Computed values

At the r2SCAN+rVV10 level, Pm-3m TiIr3(110) on P21/m ZrSe3(001) shows a closest atomic contact across the interface of 2.46 angstrom and an interfacial dipole of 0.0127 eV. At the r2SCAN+rVV10 level, Fm-3m ZrN(100) on P21/m Zn3Mo2O9(10-2) shows a closest atomic contact across the interface of 2.01 angstrom and an interfacial dipole of -2.49 eV.